Task: estimate the r²SCAN+rVV10 result for a Ta_i center in Bi3SbTe6 (R-3m, no. 166) (chemically ordered alloy).
Answer: Ta–Te nearest-neighbour bond length for charge +5 2.67 Å and Ta–Sb nearest-neighbour bond length for charge +1 2.75 Å